DFT results

According to LAK + defect scattering theory, interstitial N next to a vacancy of Al in Al3Ta (I4/mmm) (vacancy on the 4d Al site, D022 structure) (remark: not checked against measurements; only the initial slope, as a whole at.% may add far less; spin-orbit coupling would change it) has a residual resistivity in the dilute limit (averaged over directions) of 205 μΩ cm per at.%.

According to PBEsol + defect scattering theory, interstitial H complexed with the Al vacancy (H_i–V_Al) in CuAl2 (copper dialuminide) (I4/mcm) (remark: not checked against measurements) has a residual resistivity in the dilute limit (averaged over directions) of 7.44 μΩ cm per at.%.

According to RPBE + defect scattering theory, interstitial N complexed with the Al vacancy (N_i–V_Al) in Al2Y (Fd-3m) (remark: not checked against measurements) has a residual resistivity in the dilute limit of 54.9 μΩ cm per at.%.

At the RPBE + defect scattering theory level, interstitial C complexed with the Ti vacancy (C_i–V_Ti) in TiSi (titanium monosilicide) (Pnma) (in a hole beside the vacant site) (remark: not checked against measurements; only the initial slope, as a whole at.% may add far less) shows a residual resistivity in the dilute limit (averaged over directions) of 101 μΩ cm per at.%.

According to RPBE + defect scattering theory, interstitial O next to a vacancy of Al in Pt2Al3 (P-3m1) (vacancy on the 2d Al site) (remark: not checked against measurements; only metastable, as the same atoms are lower as a pair) has a residual resistivity in the dilute limit (averaged over directions) of 30.8 μΩ cm per at.%.

At the RPBE + defect scattering theory level, interstitial C complexed with the Al vacancy (C_i–V_Al) in Al2Ti (Cmmm) (vacancy on the 2d Al site, in a hole beside the vacant site, with the a axis shorter than b) (remark: not checked against measurements; probably only metastable against splitting into two defects) shows a residual resistivity in the dilute limit (averaged over directions) of 16.4 μΩ cm per at.%.

According to LAK + defect scattering theory, substitutional C (C_W) in the off-centre configuration in WSi2 (tungsten disilicide) (I4/mmm) (remark: not checked against measurements; only the initial slope, as a whole at.% may add far less; may not be converged with the cell's size) has a residual resistivity in the dilute limit (averaged over directions) of 153 μΩ cm per at.%.

According to PBEsol + defect scattering theory, interstitial O complexed with the Al vacancy (O_i–V_Al) in AuAl2 (purple plague) (Fm-3m) (remark: not checked against measurements; a host atom left its site as it relaxed; spin-orbit coupling would change it; only metastable, as the same atoms are lower as a pair) has a residual resistivity in the dilute limit of 17.4 μΩ cm per at.%.

According to r2SCAN + defect scattering theory, interstitial O complexed with the Si vacancy (O_i–V_Si) in YSi (yttrium monosilicide) (Cmcm) (remark: not checked against measurements) has a residual resistivity in the dilute limit (averaged over directions) of 83.3 μΩ cm per at.%, a residual resistivity in the dilute limit (along a) of 162 μΩ cm per at.%, a residual resistivity in the dilute limit (along b) of 72.2 μΩ cm per at.% and a residual resistivity in the dilute limit (along c) of 16.2 μΩ cm per at.%.

At the LAK + defect scattering theory level, Cl at a vacancy of W near W on Si's site in W5Si3 (pentatungsten trisilicide) (I4/mcm) (replacing one 8h Si atom) (remark: not checked against measurements; spin-orbit coupling would change it) shows a residual resistivity in the dilute limit (averaged over directions) of 86.4 μΩ cm per at.%.

According to RPBE + defect scattering theory, Mg on Si's site near Si on Co's site in CoSi2 (Fm-3m) (remark: not checked against measurements) has a residual resistivity in the dilute limit of 9.60 μΩ cm per at.%.

According to LAK + defect scattering theory, interstitial H complexed with the vanadium vacancy (H_i–Vac_V) in VSi2 (vanadium disilicide) (P6_222) (remark: not checked against measurements; only the initial slope, as a whole at.% may add far less) has a residual resistivity in the dilute limit (averaged over directions) of 72.5 μΩ cm per at.%.